Computed values

- isolated slab with 6 metal-atom layers built from bulk antipolar Pbca Hf0.5Zr0.5O2 in the (100) orientation, hkl referred to a 10.0×5.2×5.1 Å cell, Hf/Zr alternating planes, each face with 1 × (2 N for 3 O) per 27 Å²: PBEsol on r2SCAN+rVV10 geometries (remark: not checked against measurements; the bare film is only metastable) ΔE per 3 O → 2 N substitution (vs. bare film, NH3 in, H2O out, negative if favorable) 4.562 eV
- a free-standing (100) film of 6 cation layers cut from cubic (Fm-3m) HfO2, with 1 H2O taken up on each face per 25 Å² cell: PBEsol on r2SCAN+rVV10 geometries (remark: the same calculation in r2SCAN+rVV10 missed its lab check; the film left that phase as it relaxed, and what it became depends on the search; the bare film was held to its symmetry) binding energy per adsorbed H2O relative to the pristine film (negative for favorable binding) -4.166 eV
- vacuum-separated ZrO2 (101) slab containing 12 cation planes and constructed from the non-centrosymmetric orthorhombic structure (space group Pca2_1), c as polar axis, positive polar surface functionalized with OH⁻ and negative one with H⁺, areal density 1 per 37 Å² each: LDA on r2SCAN+rVV10 geometries (remark: not checked against measurements; rough, as the bare film leaves this phase) ΔE per surface charge pair added by H2O uptake, vs. the bare slab (negative if favorable) -1.973 eV